Calculated properties

MgO2Zn [P-4m2, #115], at 3 GPa | r2SCAN | isotropic average of the lattice thermal conductivity tensor at 300 K: 47.00 W/m·K | κ_lat ⊥ c at 300 K: 51.58 W/m·K | κph ∥ c at 300 K: 37.83 W/m·K | mean κ_lat of the monoisotopic crystal at T = 300 K: 51.75 W/m·K
AgAuIn [P4/nmm, #129] | PBEsol | average volume per atom: 18.6 Å3/atom
BaSbTl [Cmc2_1, #36] | r2SCAN | ε(0): 16.6
GeMgO8P2 [C2/m, #12] | r2SCAN | average volume per atom: 10.4 Å3/atom
rocksalt zirconium(IV) carbide | MS-PBEl | N(E) within ~0.2 eV of EF: 0.142 states/eV per atom
CoFeNi2 [P4/mmm, #123], +2% biaxial strain in the (001) plane | SCAN | N(E) within ~0.2 eV of EF: 0.560 states/eV per atom | Fermi velocity averaged over the Fermi surface: 4.246 10⁵ m/s | spin polarization ratio near the Fermi energy: -49.93 % | maximum spin magnetic moment on a single atom: 3.029 Bohr magnetons
Ta2PtGa3 [R-3m] | HSE06 | N(E) within ~0.2 eV of EF: 0.283 states/eV per atom
Ga4ScTi2 [I4/mmm, #139] | AM05 | average volume per atom: 16.4 Å3/atom
CrSe8V3 [P-3m1, #164] | rVV10 (remark: doubtful) | elastic stiffness c44: 13.71 GPa | νH: 0.249
Ag2BaNi3 [P6/mmm, #191], on the lattice of BaPt3Ag2 | vdW-DF2 (remark: doubtful; without LO-TO splitting) | ω_max(Γ): 137 cm^-1
BrSbSr2 [I4_1/amd, #141] | LDA (remark: doubtful) | ε(0): 14.9
AuMnO2 [C2/m, #12] | PBEsol+DMFT (remark: not the ground state) | largest persistent d-electron local moment in the paramagnet: 3.915 Bohr magnetons | maximum instantaneous local moment of a d shell: 3.989 Bohr magnetons